Q: What does HSE06 on r2SCAN geometries give for an O atom (bonded to 1 In, 1 Ga and 2 Zn at 1.91 to 2.19 Å) in amorphous InGaZnO4 (cooled at 270 K/ps) (defect-free, quenched sample 2) (remark: such values missed their lab check; a learned potential made the glass)?
A: The quadrupole coupling C_Q of ¹⁷O is -2.51 MHz.